Calculated properties

r²SCAN on r²SCAN+rVV10 geometries predicts that a surface Ru atom (bonded to H and 9 Ru; 1.3 Å below the adsorbate-free surface's top heavy atom) beside the adsorbed product of the step Ti(NMe2)4 → Ti(NMe2)3* + NMe2* on Ru(0001)-(2×2) with 0.25 ML of O in hcp sites (coverage 0.99 per nm²) (remark: the product may have lower forms) has a Bader effective charge of ruthenium in the ground state of 0.02 e and an atoms-in-molecules (AIM) charge on Ru with the core vacancy present and its charge counted of -0.26 e.
HSE06 on r²SCAN+rVV10 geometries gives the polar Pca2₁ phase of HfO$_{2}$ with 6.25 cat.% Ce ((111) film at -3% biaxial strain, one quasi-random Hf30Ce2O64 cell) (remark: not checked against measurements) a computed energy band gap (counting any defect levels) of 4.2 eV.
binary-encounter-Bethe (BEB) theory on Hartree-Fock orbitals with an ωB97M-V threshold predicts that gaseous SnFI3 (name: fluorotriiodotin) (remark: not checked against measurements) has a rate coefficient for ionization by electron impact (Maxwell–Boltzmann distribution, k_BT_e = 2 eV) of 6.6e-16 m³/s, a rate coefficient for ionization by electron impact (Maxwell–Boltzmann distribution, k_BT_e = 3 eV) of 5.4e-15 m³/s, a rate coefficient for ionization by electron impact (Maxwell–Boltzmann distribution, k_BT_e = 5 eV) of 3.3e-14 m³/s and a rate coefficient for ionization by electron impact (Maxwell–Boltzmann distribution, k_BT_e = 10 eV) of 1.5e-13 m³/s.
PBE0-D3(BJ)//ωB97X-D3(BJ) predicts that the gas-phase dissociative ionization e⁻ + InMe(OSiMe3) → InMe⁺ + OSiMe3 + 2 e⁻ (remark: not checked against measurements) has a 0 K thermochemical limit for the reaction of 9.89 eV.
transition-state theory on rev-vdW-DF2//r²SCAN+rVV10 gives aniline adsorbed on Si0.5Ge0.5(100), with OH on each dimer's Si and H on its Ge, on alternate sides of the row (1.22 nm² cell) (remark: not checked against measurements; one random arrangement of the alloy) an E$_{a}$(molecular desorption, 250 °C) in the Arrhenius rate law of 0.61 eV, a log10[k$_{des}$,mol (s⁻¹)] at 150 °C of 10.2, a log10[k$_{des}$,mol (s⁻¹)] at 250 °C of 11.6 and a log10[k$_{des}$,mol (s⁻¹)] at 350 °C of 12.6.
r²SCAN+rVV10 predicts that MoO2Cl2 adsorbed on bare C54-phase TiSi$_{2}$(001) (1.57 nm² cell) (remark: the slab has a lower form) has a d(O_ads–Ti_surf), shortest of 1.84 angstrom, a d(Mo_ads–Si_surf), shortest of 2.46 angstrom, a d(Cl_ads–Ti_surf), shortest of 2.68 angstrom, a percentage elongation of the most stretched Mo-O bond of the adsorbate of 16 % and a Q$_{Bader}$(adsorbate) of -2.19 e.
detailed balance with unit sticking on RPBE//rev-vdW-DF2 predicts that CH$_{2}$CCH$_{2}$ on the (211) surface of iridium (remark: the same calculation in rev-vdW-DF2 missed its lab check on binding energies) has a log10 of the desorption rate constant in s⁻¹ at 200 °C of -3.3, a log10 of the desorption rate constant in s⁻¹ at 300 °C of 0.4 and a log10 of the desorption rate constant in s⁻¹ at 400 °C of 2.9.
DFT-HSE06 predicts that polar orthorhombic ZrO$_{2}$ doped with 6.25% Ce (cation-site basis), dopant-ordered by filling adjacent cation planes perpendicular to the Pca2_1 c axis in turn (stress-free, Zr30Ce2O64 cell, single domain, axis 1 the long one and 3 along the polarization as counted from fluorite) (remark: not checked against measurements) has a C$_{44}$ of 87 GPa, a C$_{55}$ of 76 GPa and a C$_{66}$ of 115 GPa.
DFT-r2SCAN predicts that a C$_\text{Si}$ center in 4H-SiC (4H polytype, charge 0, C3v symmetry) has a mean C–C distance (defect C to 4 neighbours) of 1.680 angstrom and a net integrated spin magnetization of 0 μ_B.
DFT-r2SCAN gives tetragonal (P42/nmc) ZrO$_{2}$ doped with 12.5 cation% Ge clustered on neighboring cation sites (stress-free, Zr28Ge4O64 cell) (remark: not checked against measurements) a mean electronic dielectric constant of 4.96.
DFT-r2SCAN predicts that interstitial H next to interstitial H in monoclinic HfO2 in P21/c (charge 0, C1 symmetry, local vibrational mode: the 3rd highest of 4, a rattling of H2 mixed with its rotation, which is far from harmonic) has a mode kinetic energy fraction on one of the two defect H atoms of 0.91 and a fractional contribution to the mode's kinetic energy from the defect's other hydrogen atom of 0.07.
HSE06+rVV10 on r²SCAN+rVV10 geometries predicts that one tin atom on free-standing monolayer 1H-MoSe$_{2}$ with a vacancy of one molybdenum and three of its selenium neighbours (cut from the upper face) (remark: the same calculation in r2SCAN+rVV10 missed its lab check) has an E$_{bind}$ at the most favourable binding site, free-atom reference, positive when bound of 3.61 eV and a ΔE$_{min}$ (ref. adatom on pristine sheet) of -2.50 eV.
optB88-vdW//r²SCAN+rVV10 gives tricarbonyl(trimethylenemethane)ruthenium adsorbed on a full inhibitor layer of 3-hexyne (bound by hexyne → C6H9* + ½ H2; 3.3 per nm²) on bare Mo(110) (1.54 nm² cell) (remark: not checked against measurements) a molecular adsorption energy, E(surface + molecule) − E(surface) − E(molecule) of -0.62 eV.
HSE06 on r²SCAN geometries predicts that the 24 Ga atoms in a-InGaZnO$_{4}$ (low density, 5.24 g/cc) (defect-free, quenched sample 8) (remark: such values missed their lab check; a learned potential made the glass) has an all-site mean magnitude of C_Q (eQV_zz/h) for ⁷¹Ga of 14.5 MHz and a ⁷¹Ga QCC C_Q (mean magnitude over the 23 atoms with oxygen coordination number 4) of 14.7 MHz.
ωB97M-V/SMD//B3LYP-D4 predicts that the reaction H$_{2}$O + Si(OH)$_{3}$(OSiF$_{2}$(OH)) → SiF$_{2}$(OH)$_{2}$ + Si(OH)$_{4}$ in aqueous solution (undissociated molecules at 1 mol/L in pure water, no explicit solvent) (remark: checked against only a few measurements) has a ΔG$_{rxn}$ at 25 °C of -2.6 kJ mol⁻¹ and an electronic reaction energy of 17.3 kJ mol⁻¹.
DFT-r2SCAN predicts that the V_As defect at the 30° Shockley partial with As core in gallium arsenide GaAs in F-43m (Burgers vector 1/6⟨112⟩, line along ⟨110⟩, glide plane (111), core structure: glide set, with its core atoms paired along the line, one defect per 16.0 Å of line) (remark: not checked against measurements; includes the potential of a charged line, which depends on the cell) has an ε(+1/-1) − E$_{VBM}$,bulk at the core of 0.14 eV.
RPBE//rev-vdW-DF2 gives surface decomposition of AlH(CH$_{3}$)F* to AlH(CH$_{3}$)* + F* on the Al termination of Al$_{3}$Ta(110) (remark: this method puts whole depositions too far uphill) a reaction energy with each species adsorbed separately of 0.60 eV.
ωB97M-V//ωB97X-D3(BJ) gives the gas-phase dissociative electron attachment e⁻ + AsH2(OtBu) → AsH2⁻ + OtBu (remark: not checked against measurements) a 0 K thermochemical limit for the reaction of 1.58 eV.
r²SCAN+rVV10 with HSE06 band edges gives a Si$_\text{i}$ center in h-BN (with the pure elements as reservoirs) (remark: a lower state may be missing; not checked against measurements) a ΔH$_{f}$ (E$_{F}$ = E$_{VBM}$ + E$_{g}$/2) of 6.49 eV and a q minimizing the formation energy E$_{f}$(q) at E$_{F}$ = E$_{g}$/2 above the VBM of 0.00 e.
CCSD(T)//ωB97X-D3(BJ) gives the gas-phase dissociation GeMeBr3 → GeBr3 + CH3 (remark: not checked against measurements) a bond dissociation energy (BDE) at 0 K of 3.25 eV.
PBEsol ΔSCF on HSE06 geometries predicts that an O atom (bonded to 1 Ge at 1.72 Å and 1 Al at 1.78 Å with an angle of 164°; 1.4 Å into the amorphous Al2O3 from the interface) in a stack of Al$_{2}$O$_{3}$ on (001)-oriented Ge (remark: atoms' shifts narrowly missed their lab check; one small model of the interface) has an O 1s BE shift (reference: mean peak position inside the amorphous Al$_{2}$O$_{3}$ film) of -0.91 eV, an initial-state contribution to the O 1s core-level shift relative to the mean line inside the amorphous Al$_{2}$O$_{3}$ of 0.19 eV and an O 1s binding-energy shift due to final-state effects (reference: average line inside the amorphous Al$_{2}$O$_{3}$ film) of -1.10 eV.
HISS + transition-state theory with a kT/h prefactor gives a Si dangling bond (backed by three O) near the interface of nitrided SiO2 on Si0.75Ge0.25(110) strained to Si (6.1 Å into the amorphous SiO2 from interface 1, total charge 0, reaction: Si• + H2 → Si-H + H) (remark: one path at one site in one model; the same calculation in HSE06 missed its lab check) a log10 of the zero-point-energy-corrected forward reaction frequency in Hz (s⁻¹) at 125 °C of 8.4, a log10 of the zero-point-energy-corrected forward reaction frequency in Hz (s⁻¹) at 400 °C of 10.5, a zero-point-corrected log10 of the reverse reaction rate in s⁻¹ at 125 °C of 11.0 and a zero-point-corrected log10 of the reverse reaction rate in s⁻¹ at 400 °C of 12.0.
PBEsol on HSE06 geometries predicts that interstitial O in bixbyite In2O3 in Ia-3 (charge +1, spin 1/2, about C1 symmetry, nucleus: In with 5 O at 2.07 to 2.20 Å, 2.92 Å from the atom with the most spin) (remark: the isotropic part lacks core polarization) has a ¹¹⁵In isotropic hyperfine constant of 0.40 MHz and a ¹¹⁵In dipolar hyperfine coupling T (A∥ = A$_{iso}$ + 2T) of 2.25 MHz.
scalar-relativistic r²SCAN predicts that a neutral Mg atom interacting with a neutral Tc atom in vacuum (lowest electronic state found, the interaction energy over the bare nuclei's repulsion) (remark: not checked against measurements) has a screening function φ(0.2 Å) of 0.258, a screening function φ(0.25 Å) of 0.198, a screening function φ(0.3 Å) of 0.155, a screening function φ(0.35 Å) of 0.124, a screening function φ(0.4 Å) of 0.102 and a screening function φ(0.45 Å) of 0.0842.